First-principles data

We ran PBEsol on Co2TiZr2Si3 in #36 and found that its volume is 14.5 Å³/atom.
We ran r2SCAN on RuCoP2 in #11 ([010] axis strained uniaxially by +0.5%) and found that its density of states within about 0.2 eV of the Fermi level is 0.286 states/eV per atom, its energy relative to the unstrained cell is 0.188 meV/atom and its uniaxial stress, positive in tension is 1.197 GPa.